According to RPA@r²SCAN, TiSnO4 (space group I41md) has an energy relative to the composition-weighted average of SnO₂ and TiO₂ in their P42/mnm forms of 38.72 meV atom⁻¹.

According to MACE-MPA-0+D3(BJ) (machine-learned potential), Ti3SnO8 (space group Immm) (remark: doubtful: the cell and its end members may not have kept one structure) has an energy relative to the composition-weighted average of SnO₂ and TiO₂ in their P42/mnm forms of 24.83 meV atom⁻¹.

At the MS-B86bl level, TiSn₃O₈ (space group Immm, no. 71) shows an energy relative to the composition-weighted average of SnO₂ and TiO₂ in their P42/mnm forms of 22.17 meV atom⁻¹.